DFT results

[r²SCAN+SOC] tellurium trioxide [R3̄c, #167], substitutional Ti impurity at the Te site, 1 in 8: total spin moment per cell = 1.973 Bohr magnetons, largest on-site spin moment = 0.213 Bohr magnetons, highest atom-resolved orbital moment m_L in absolute value = 0.002 Bohr magnetons
[N12] In₂Al₃N₅(100) slab [C2, #5], 10.9 Å film: ionization energy = 3.78 eV
[DFT-PBEsol] HgMnO3 [R-3], neutral Hg vacancy, 40-atom cell (remark: doubtful: the moment doesn't fit the electron count, so bands are partly filled on this k-mesh): total spin moment per cell = 1.549 Bohr magnetons, largest on-site spin moment = 2.361 Bohr magnetons
[vdW-DF-cx] Mn3Fe2Ge3 [P63/mcm], Os substituting for Fe, 1 in 8: density of electronic states g(E) within roughly 0.4 eV on either side of the Fermi level = 0.767 states/eV per atom, spin polarization near the Fermi level = -49.07 %, total spin moment per cell = 49.21 Bohr magnetons, largest on-site spin moment = 3.112 Bohr magnetons